Computed values

* Ag<sub>2</sub>GeF<sub>7</sub> in C2/c, No. 15: DFT-r2SCAN (remark: has imaginary modes) largest imaginary phonon frequency -30 1/cm, maximum phonon frequency 656 1/cm, frequency of the uppermost LO branch as q → 0 656 1/cm
* Rb<sub>2</sub>Pd(NO<sub>2</sub>)<sub>2</sub>Cl<sub>2</sub> in Cmce, No. 64: DFT-r2SCAN (remark: has imaginary modes) largest imaginary phonon frequency -46 1/cm, maximum phonon frequency 1434 1/cm, frequency of the uppermost LO branch as q → 0 1433 1/cm
* SrMnF<sub>6</sub> in Fm-3m, No. 225: r2SCAN+U (remark: has imaginary modes) largest imaginary phonon frequency -34 1/cm, maximum phonon frequency 706 1/cm, frequency of the uppermost LO branch as q → 0 701 1/cm
* La<sub>2</sub>ZrN<sub>2</sub>S<sub>2</sub> in I4/mmm, No. 139: DFT-r2SCAN (remark: has imaginary modes) largest imaginary phonon frequency -183 1/cm, maximum phonon frequency 832 1/cm, frequency of the uppermost LO branch as q → 0 655 1/cm
* ADP (ammonium dihydrogen phosphate) in I-42d, No. 122: DFT-r2SCAN (remark: has imaginary modes) largest imaginary phonon frequency -740 1/cm, maximum phonon frequency 3343 1/cm, frequency of the uppermost LO branch as q → 0 3343 1/cm
* Ba<sub>3</sub>SrTa<sub>2</sub>O<sub>9</sub> in P-3m1, No. 164: DFT-r2SCAN (remark: has imaginary modes) largest imaginary phonon frequency -106 1/cm, maximum phonon frequency 851 1/cm, frequency of the uppermost LO branch as q → 0 843 1/cm
* CuZnNiF<sub>6</sub> in P4<sub>2</sub>nm, No. 102: r2SCAN+U (remark: has imaginary modes) largest imaginary phonon frequency -25 1/cm, maximum phonon frequency 550 1/cm, frequency of the uppermost LO branch as q → 0 541 1/cm
* Mo<sub>3</sub>Te<sub>4</sub>Se<sub>2</sub> in P3m1, No. 156: r2SCAN+rVV10 (remark: has imaginary modes) largest imaginary phonon frequency -9 1/cm, maximum phonon frequency 337 1/cm
* AgAuF<sub>3</sub> in Pmmn, No. 59: DFT-r2SCAN (remark: has imaginary modes) largest imaginary phonon frequency -45 1/cm
* GeSbS in C2/m: r2SCAN+rVV10 (remark: has imaginary modes) largest imaginary phonon frequency -134 1/cm, maximum phonon frequency 409 1/cm
* Bi<sub>2</sub>ScGaO<sub>6</sub> in P2<sub>1</sub>/c, No. 14: DFT-r2SCAN (remark: has imaginary modes) largest imaginary phonon frequency -34 1/cm, maximum phonon frequency 642 1/cm
* NaUO<sub>2</sub>(BO<sub>3</sub>) in Pbcm, No. 57: DFT-r2SCAN (remark: has imaginary modes) largest imaginary phonon frequency -42 1/cm, maximum phonon frequency 1408 1/cm, frequency of the uppermost LO branch as q → 0 1408 1/cm